First-principles data

vapor-phase reaction of the amidinate Ir(Me-amd)(CO)2 with CH3OH yielding IrH(Me-amd)(CH3O)(CO)2, Me-amd: N,N'-dimethylacetamidinate | ωB97X-D3(BJ) | Hirshfeld stockholder charge of the first reactant's iridium atom 0.06 e | O–H interatomic distance for the bond undergoing reaction in the second reactant 0.96 angstrom | Mayer bond order (MBO) of the reactive O–H bond in the second reactant 0.98 | Hirshfeld partial charge on the O atom of the second reactant -0.26 e